First-principles data

| Crystal | System | Theory | Remark | Result |
|---|---|---|---|---|
| isolated neutral Al–Sc diatomic system | zero of energy at infinitely separated atoms, lowest electronic state obtained | scalar-relativistic MP2 | not checked against measurements | interatomic potential at 0.15 Å 9679.4 eV; interatomic potential at 0.2 Å 5546.2 eV; interatomic potential at 0.25 Å 3490.8 eV; interatomic potential at 0.3 Å 2380.6 eV; interatomic potential at 0.35 Å 1697.5 eV; interatomic potential at 0.4 Å 1194.5 eV |
| isolated neutral Mo–Cd diatomic system | zero of energy at infinitely separated atoms, lowest electronic state obtained | scalar-relativistic ωB97M-V | not checked against measurements | interatomic potential at 0.8 Å 575.7 eV; interatomic potential at 0.9 Å 347.6 eV; interatomic potential at 1 Å 218.1 eV; interatomic potential at 1.1 Å 141.4 eV; interatomic potential at 1.2 Å 93.94 eV; interatomic potential at 1.3 Å 63.64 eV |
| an isolated pair of neutral Sn and Re atoms | lowest electronic state found, relative to the separate atoms | scalar-relativistic CCSD(T) | not checked against measurements; lacks spin-orbit coupling, which matters here | interatomic potential at 1.8 Å 8.758 eV; interatomic potential at 2 Å 2.011 eV; interatomic potential at 2.2 Å -0.798 eV; interatomic potential at 2.4 Å -1.717 eV |
| isolated neutral Ni–Zn diatomic system | zero of energy at infinitely separated atoms, lowest electronic state obtained | scalar-relativistic LDA | not checked against measurements | interatomic potential at 0.6 Å 688.7 eV; interatomic potential at 0.7 Å 408.0 eV; interatomic potential at 0.8 Å 244.7 eV; interatomic potential at 0.9 Å 146.3 eV; interatomic potential at 1 Å 88.65 eV; interatomic potential at 1.1 Å 53.60 eV |
| an isolated pair of neutral H and Te atoms | lowest electronic state found, relative to the separate atoms | scalar-relativistic r2SCAN | not checked against measurements | interatomic potential at 0.05 Å 9689.4 eV; interatomic potential at 0.07 Å 6047.0 eV; interatomic potential at 0.1 Å 3509.5 eV; interatomic potential at 0.125 Å 2427.3 eV; interatomic potential at 0.15 Å 1772.5 eV; interatomic potential at 0.2 Å 1058.9 eV |
| isolated neutral B–C diatomic system | zero of energy at infinitely separated atoms, lowest electronic state obtained | scalar-relativistic LDA | not checked against measurements | interatomic potential at 0.05 Å 6367.7 eV; interatomic potential at 0.07 Å 4096.8 eV; interatomic potential at 0.1 Å 2487.4 eV; interatomic potential at 0.125 Å 1778.8 eV; interatomic potential at 0.15 Å 1325.8 eV; interatomic potential at 0.2 Å 791.1 eV |
| isolated neutral Si–Ga diatomic system | zero of energy at infinitely separated atoms, lowest electronic state obtained | scalar-relativistic ωB97M-V | not checked against measurements | interatomic potential at 1.1 Å 42.76 eV; interatomic potential at 1.2 Å 28.44 eV; interatomic potential at 1.3 Å 18.80 eV; interatomic potential at 1.4 Å 12.14 eV; interatomic potential at 1.5 Å 7.493 eV; interatomic potential at 1.6 Å 4.278 eV |
| isolated neutral Na–Sn diatomic system | zero of energy at infinitely separated atoms, lowest electronic state obtained | scalar-relativistic PBE0 | not checked against measurements | interatomic potential at 2 Å 1.565 eV; interatomic potential at 2.2 Å 0.118 eV; interatomic potential at 2.4 Å -0.664 eV |
| isolated neutral Si–Bi diatomic system | zero of energy at infinitely separated atoms, lowest electronic state obtained | scalar-relativistic r2SCAN | not checked against measurements; lacks spin-orbit coupling, which matters here | interatomic potential at 1 Å 144.9 eV; interatomic potential at 1.1 Å 94.43 eV; interatomic potential at 1.2 Å 62.53 eV; interatomic potential at 1.3 Å 41.58 eV; interatomic potential at 1.4 Å 27.38 eV; interatomic potential at 1.5 Å 17.54 eV |
| isolated neutral Br–Pb diatomic system | zero of energy at infinitely separated atoms, lowest electronic state obtained | scalar-relativistic MP2 | not checked against measurements; lacks spin-orbit coupling, which matters here | interatomic potential at 1.1 Å 163.5 eV; interatomic potential at 1.2 Å 106.9 eV; interatomic potential at 1.3 Å 70.73 eV; interatomic potential at 1.4 Å 46.85 eV; interatomic potential at 1.5 Å 30.72 eV; interatomic potential at 1.6 Å 19.66 eV |
| isolated neutral S–W diatomic system | zero of energy at infinitely separated atoms, lowest electronic state obtained | scalar-relativistic Hartree-Fock | not checked against measurements; lacks spin-orbit coupling, which matters here | interatomic potential at 1.5 Å 13.13 eV; interatomic potential at 1.6 Å 7.306 eV; interatomic potential at 1.8 Å 0.949 eV; interatomic potential at 2 Å -1.384 eV |
| isolated neutral Li–Ca diatomic system | zero of energy at infinitely separated atoms, lowest electronic state obtained | scalar-relativistic ωB97M-V | not checked against measurements | interatomic potential at 2.2 Å 1.376 eV; interatomic potential at 2.4 Å 0.770 eV; interatomic potential at 2.6 Å 0.293 eV; interatomic potential at 2.8 Å 0.012 eV; interatomic potential at 3 Å -0.135 eV |
| an isolated pair of neutral Co and Tl atoms | lowest electronic state found, relative to the separate atoms | scalar-relativistic ωB97M-V | not checked against measurements; lacks spin-orbit coupling, which matters here | interatomic potential at 1 Å 184.1 eV; interatomic potential at 1.1 Å 119.4 eV; interatomic potential at 1.2 Å 78.26 eV; interatomic potential at 1.3 Å 51.10 eV; interatomic potential at 1.4 Å 33.31 eV; interatomic potential at 1.5 Å 21.80 eV |
| isolated neutral K–Xe diatomic system | zero of energy at infinitely separated atoms, lowest electronic state obtained | scalar-relativistic MP2 | not checked against measurements | interatomic potential at 2.6 Å 1.359 eV; interatomic potential at 2.8 Å 0.719 eV; interatomic potential at 3 Å 0.387 eV; interatomic potential at 3.25 Å 0.189 eV; interatomic potential at 3.5 Å 0.100 eV; interatomic potential at 3.75 Å 0.056 eV |
| isolated neutral Cl–Mn diatomic system | zero of energy at infinitely separated atoms, lowest electronic state obtained | scalar-relativistic PBE0 | not checked against measurements | interatomic potential at 1.1 Å 42.26 eV; interatomic potential at 1.2 Å 26.75 eV; interatomic potential at 1.3 Å 16.43 eV; interatomic potential at 1.4 Å 9.459 eV; interatomic potential at 1.5 Å 4.755 eV; interatomic potential at 1.6 Å 1.629 eV |
| isolated neutral K–Ru diatomic system | zero of energy at infinitely separated atoms, lowest electronic state obtained | scalar-relativistic Hartree-Fock | not checked against measurements | interatomic potential at 0.6 Å 863.2 eV; interatomic potential at 0.7 Å 521.8 eV; interatomic potential at 0.8 Å 311.6 eV; interatomic potential at 0.9 Å 189.3 eV; interatomic potential at 1 Å 119.8 eV; interatomic potential at 1.1 Å 78.92 eV |
| isolated neutral Cl–Hg diatomic system | zero of energy at infinitely separated atoms, lowest electronic state obtained | scalar-relativistic CCSD(T) | not checked against measurements | interatomic potential at 1 Å 150.3 eV; interatomic potential at 1.1 Å 96.96 eV; interatomic potential at 1.2 Å 63.47 eV; interatomic potential at 1.3 Å 41.65 eV; interatomic potential at 1.4 Å 27.10 eV; interatomic potential at 1.5 Å 17.30 eV |
| an isolated pair of neutral Ga and Pd atoms | lowest electronic state found, relative to the separate atoms | scalar-relativistic r2SCAN | not checked against measurements | interatomic potential at 0.7 Å 642.9 eV; interatomic potential at 0.8 Å 390.4 eV; interatomic potential at 0.9 Å 244.3 eV; interatomic potential at 1 Å 154.6 eV; interatomic potential at 1.1 Å 97.34 eV; interatomic potential at 1.2 Å 59.69 eV |
| isolated neutral Zn–Cs diatomic system | zero of energy at infinitely separated atoms, lowest electronic state obtained | scalar-relativistic Hartree-Fock | not checked against measurements | interatomic potential at 1.3 Å 55.33 eV; interatomic potential at 1.4 Å 39.04 eV; interatomic potential at 1.5 Å 28.05 eV; interatomic potential at 1.6 Å 20.53 eV; interatomic potential at 1.8 Å 11.71 eV; interatomic potential at 2 Å 7.122 eV |
| isolated neutral K–Re diatomic system | zero of energy at infinitely separated atoms, lowest electronic state obtained | scalar-relativistic PBE0 | not checked against measurements | interatomic potential at 0.3 Å 8177.4 eV; interatomic potential at 0.35 Å 5466.4 eV; interatomic potential at 0.4 Å 3764.2 eV; interatomic potential at 0.45 Å 2641.6 eV; interatomic potential at 0.5 Å 1897.6 eV; interatomic potential at 0.6 Å 1049.8 eV |
| isolated neutral Mg–Pb diatomic system | zero of energy at infinitely separated atoms, lowest electronic state obtained | scalar-relativistic Hartree-Fock | not checked against measurements | interatomic potential at 0.6 Å 834.1 eV; interatomic potential at 0.7 Å 503.1 eV; interatomic potential at 0.8 Å 319.7 eV; interatomic potential at 0.9 Å 207.0 eV |
| isolated neutral Be–Ge diatomic system | zero of energy at infinitely separated atoms, lowest electronic state obtained | scalar-relativistic CCSD(T) | not checked against measurements; less sure, as one determinant describes the pair poorly | interatomic potential at 2 Å -0.984 eV |
| isolated neutral Al–Zn diatomic system | zero of energy at infinitely separated atoms, lowest electronic state obtained | scalar-relativistic ωB97M-V | not checked against measurements | interatomic potential at 1.1 Å 39.50 eV; interatomic potential at 1.2 Å 26.78 eV; interatomic potential at 1.3 Å 18.62 eV; interatomic potential at 1.4 Å 13.15 eV; interatomic potential at 1.5 Å 9.252 eV; interatomic potential at 1.6 Å 6.393 eV |
| an isolated pair of neutral O and Pb atoms | lowest electronic state found, relative to the separate atoms | scalar-relativistic PBE0 | not checked against measurements; lacks spin-orbit coupling, which matters here | interatomic potential at 1.5 Å 0.854 eV; interatomic potential at 1.6 Å -2.149 eV; interatomic potential at 1.8 Å -4.538 eV |